{"formula": "SiH2I2* ⟶ SiHI2* + H* on a 15.8 nm⁻² Si-precovered, Si-terminated PtSi(011) surface (b < a < c)", "case": "1.58 nm² cell", "xc": "rev-vdW-DF2", "remark": "the search may have missed a lower arrangement of the layer", "d(Si–H) at the transition state for the bond being cleaved [Å]": 1.68, "imaginary frequency of the transition state (magnitude, rigid slab) [1/cm]": 190, "net atomic Bader charges summed over the adsorbate in the transition state [e]": -0.34, "ZPE correction to the forward barrier [eV]": -0.10}
{"formula": "CO2 adsorbed on fluorinated bixbyite In2O3(111), with 3.4 bridging F per nm²", "case": "coverage 0.56 per nm², intact", "xc": "r2SCAN+rVV10", "remark": "a bond of the surface opens", "net Bader charge of the adsorbate [e]": -0.18, "vacuum level shift upon adsorption [eV]": 0.43}
{"formula": "reaction MoO2(acac)2* → MoO(acac)2* + O* on Mo(110) precovered with 9.1 O per nm²", "case": "1.75 nm² cell, acac: acetylacetonate", "xc": "rev-vdW-DF2", "remark": "the saddle is mainly another motion than the bond's breaking", "d(Mo–O) at the transition state for the bond being cleaved [Å]": 3.04, "imaginary frequency of the transition state (magnitude, rigid slab) [1/cm]": 41, "net atomic Bader charges summed over the adsorbate in the transition state [e]": -2.02, "ZPE correction to the forward barrier [eV]": -0.03}
{"formula": "gaseous YH(OMe)2", "case": "name: hydridodimethoxoyttrium", "xc": "binary-encounter-Bethe (BEB) theory on G0W0 levels//ωB97X-D3(BJ)", "remark": "not checked against measurements", "maximum total electron-impact ionization cross section [Å²]": 15.3, "peak position of the electron-impact ionization cross section [eV]": 76}
{"formula": "a Si dangling bond (backed by three O) near the interface of SiO2 on Si0.75Ge0.25(110) strained to Si", "case": "4.3 Å into the amorphous SiO2 from interface 2, total charge 0, reaction: Si-H + HF → Si-F + H2", "xc": "HSE06", "remark": "one path at one site in one model; not checked against measurements", "ETS − EIS [eV]": 1.71}
{"formula": "HfZrO4", "sg": "Pc", "case": "C on O's site, on the O site with 1 Hf + 2 Zr neighbours at a mean 2.11 Å, net spin 0 μB at charge 0 and 1 μB at charge -1, in a metastable form at charge -1", "xc": "HISS", "remark": "one charge is never the lowest (negative U); a lower electronic state was found; such values missed their lab check", "E_abs for electron photoemission to the conduction band from q = -1 (vertical) [eV]": 4.28}
{"formula": "F at a (11-23)[1-100] STGB in hcp Ru", "case": "1.21 solute atoms per nm²", "xc": "r²SCAN", "remark": "this method missed its lab check", "min. E_seg, E(most stable segregation site) − E(most stable site in bulk Ru) [eV]": -2.09}
{"formula": "bare GaAs(110)", "case": "surface As atom (bonded to 2 Ga, and to O of the adsorbate; 0.2 Å above the adsorbate-free surface's top heavy atom) beside adsorbed atomic O, coverage 0.74 per nm²", "xc": "r2SCAN+rVV10", "remark": "a bond of the surface opens", "shortest As–Ga bond length [Å]": 2.41, "longest As–Ga bond length [Å]": 2.51, "As–O bond length to the adsorbate [Å]": 1.80}
{"formula": "amorphous SiO2 surface with 4.1 OH groups per square nanometer", "case": "reaction O-H* + Zr(NMe2)4 → O-Zr(NMe2)3* + HNMe2 (first ligand exchange), 1.45 nm² cell", "xc": "rev-vdW-DF2//r2SCAN+rVV10", "remark": "not checked against measurements; one patch of a glass that a learned potential made; other bonds change too", "ΔE from infinitely separated reactants to infinitely separated products [eV]": -1.51, "net energy change for adsorption plus surface reaction, starting from separated reactants and excluding product desorption [eV]": -2.28, "energy of desorption of the volatile reaction product [eV]": 0.77}
{"formula": "amorphous Al2O3 between TiN(001) electrodes with 5.2 more O per nm²", "case": "O atom (bonded to 3 Al at 1.73 to 1.90 Å; 2.8 Å from the defect's centre; 3.5 Å into the amorphous Al2O3 from the electrode's outer plane) at interstitial O (1.7 Å into the amorphous Al2O3 from the electrode's outer plane) in a stack", "xc": "PBEsol ΔSCF on r2SCAN geometries", "remark": "atoms' shifts narrowly missed their lab check; one small model of the interface; the stack has a lower, rebuilt form; includes a wider rearrangement of the stack; atoms move off their sites; the shift's zero is unsure by a few tenths of an eV", "O 1s BE shift (reference: mean peak position in defect-free amorphous Al2O3, 3–5.5 Å from the metal) [eV]": -0.23, "initial-state O 1s binding-energy shift with respect to the mean peak position 3–5.5 Å from the metal in amorphous Al2O3 without the defect [eV]": -0.21, "final-state binding-energy shift ΔE_final of O 1s w.r.t. the site average in pristine a-Al2O3 at a distance of 3 to 5.5 Å from the metal [eV]": -0.02}
{"formula": "wurtzite GaN", "sg": "P63mc", "case": "Mn on Ga's site next to S on N's site, charge 0, Cs symmetry, local vibrational mode: the 3rd highest of 3, mainly a stretch of Mn-S, in a phonon gap", "xc": "r²SCAN", "remark": "its lab check passed, but had no case like this", "vibrational isotope shift Δν in the harmonic approximation with the defect's S changed from ³²S to ³⁴S [1/cm]": -8.3}
{"formula": "zinc telluride (ZnTe)", "case": "substitutional Mg impurity at the Zn site (MgZn), neutral", "xc": "r2SCAN + T-matrix and Boltzmann transport", "remark": "this method missed its lab check; the change in the bonds probably reaches beyond the atoms calculated", "n_defect for a 10% reduction in κL at 300 K [cm⁻³]": 9.9e+19}
{"formula": "the reaction Pt(CH3)2(CO)2* + O* → Pt(CH2)(CH3)(CO)2* + OH* on Pt(111)", "xc": "harmonic transition-state theory on rev-vdW-DF2", "remark": "this method missed its lab check on barriers; a bond is so stretched that an adsorbate may be little more than its pieces; a ligand is bound by another atom than usual", "common logarithm of the rate constant of the back reaction in s⁻¹ per site, at 300 °C and unit coverages": -0.7}
{"formula": "monoclinic ZrO2", "sg": "P21/c", "case": "Ag on Zr's site, charge -3, atom: O with 2 Zr at 1.95 to 2.05 Å and 1 Ag at 2.26 Å, 2.3 Å from the defect", "xc": "r2SCAN ΔSCF", "remark": "such values missed their lab check", "O 1s binding energy shift with respect to the corresponding site in the pristine bulk [eV]": -1.09, "O 1s binding energy minus its site-averaged value in the defect-free lattice [eV]": -1.31, "initial-state O 1s binding-energy shift with respect to the corresponding site in the pristine crystal [eV]": -0.96, "final-state term of the O 1s CLS (referenced to the equivalent site in the defect-free bulk) [eV]": -0.13}
{"formula": "4H-SiC", "sg": "P63mc", "case": "Ag on Si's site, 4H polytype, hexagonal (h) Si site, charge -1, 2 unpaired electrons, no free-carrier scattering, 1e20 defects/cm³, averaged over directions", "xc": "PBEsol (partly with r2SCAN force constants) + T-matrix and Boltzmann transport", "remark": "the same calculation in r2SCAN missed its lab check on dopants that give free carriers; leaves out scattering by the defect's spin or reorientation; may not be converged in the phonon mesh; rough, as its electronic state depends on the k-points; the force constants are rough; sensitive to a small gap between the defect's levels", "κL (300 K, defect mass perturbation only) [W/(m·K)]": 169}
{"formula": "amorphous InGaZnO_x (In/Ga/Zn molar ratio 1/3/2)", "case": "O atom (neighbours Ga at 1.87 Å (which has 4 O), Ga at 1.88 Å (4 O), In at 2.16 Å (5 O); 2.72 Å from the defect) at an O vacancy (charge +2; the missing O was bonded to 2 In and 1 Ga; nearest metals In at 2.2 Å, Ga at 2.8 Å, In at 3.0 Å, Zn at 3.2 Å and Ga at 3.3 Å)", "xc": "LAK with a full core hole on r2SCAN geometries", "remark": "such values missed their lab check; a learned potential made the glass", "O K-edge XAS onset shift vs. the same atom in the defect-free structure [eV]": -0.29, "change in oxygen K-edge X-ray absorption centroid energy from that of the same atom without the defect [eV]": -0.19}